Simulation summary

At the DFT (r2SCAN) level, sulphur trioxide (R-3c, #167) shows an elastic constant C44 of 309.4 GPa, a Poisson's ratio (Hill average) of 0.086, a longitudinal speed of sound in a polycrystal of 10.87 km/s, a transverse speed of sound in a polycrystal of 7.312 km/s and an elastic Debye temperature of 1204 K. At the PET-MAD-S 1.6 (machine-learned potential) level, Ta2AuAl (I4/mmm) shows an elastic constant C44 of 99.73 GPa and a Poisson's ratio (Hill average) of 0.365. At the MACE-MPA-0 (machine-learned potential) level, ordered Ga0.2Al0.8Sb0.4As0.6 (I-4m2, #119) shows an elastic constant C44 of 41.96 GPa, a Poisson's ratio (Hill average) of 0.305, a Vickers hardness (empirical estimate) of 4.397 GPa, a longitudinal speed of sound in a polycrystal of 4.984 km/s, a transverse speed of sound in a polycrystal of 2.639 km/s and an elastic Debye temperature of 297.8 K. At the SevenNet-0 (machine-learned potential) level, CaLaBiZrO6 (R3) shows an elastic constant C44 of 37.96 GPa, a Poisson's ratio (Hill average) of 0.289, a longitudinal speed of sound in a polycrystal of 4.672 km/s, a transverse speed of sound in a polycrystal of 2.545 km/s and an elastic Debye temperature of 338.8 K. According to MACE-MPA-0+D3(BJ) (machine-learned potential), ordered AuAl0.5Ga0.5O2 (R-3m, #166) (keeping the Ag2AlGaO4 lattice) has an elastic constant C44 of 35.96 GPa, a Poisson's ratio (Hill average) of 0.331, a longitudinal speed of sound in a polycrystal of 4.989 km/s, a transverse speed of sound in a polycrystal of 2.509 km/s and an elastic Debye temperature of 368.9 K. According to MEAM (force field), Mn2Fe2Ni3 (R3m) has an elastic constant C44 of 45.41 GPa, a Poisson's ratio (Hill average) of 0.345, a longitudinal speed of sound in a polycrystal of 5.463 km/s, a transverse speed of sound in a polycrystal of 2.659 km/s and an elastic Debye temperature of 392.7 K. At the hybrid DFT (HSE06) level, Fe4CoRh (F-43m) shows an elastic constant C44 of 56.54 GPa, a largest spin moment on one atom of 3.091 μB, a Poisson's ratio (Hill average) of 0.311, a longitudinal speed of sound in a polycrystal of 5.471 km/s, a transverse speed of sound in a polycrystal of 2.868 km/s and an elastic Debye temperature of 406.4 K. At the MACE-MPA-0 (machine-learned potential) level, La3Sb2Te (P-3m1) shows an elastic constant C44 of 42.44 GPa, a Poisson's ratio (Hill average) of 0.267, a longitudinal speed of sound in a polycrystal of 3.709 km/s, a transverse speed of sound in a polycrystal of 2.090 km/s and an elastic Debye temperature of 211.8 K.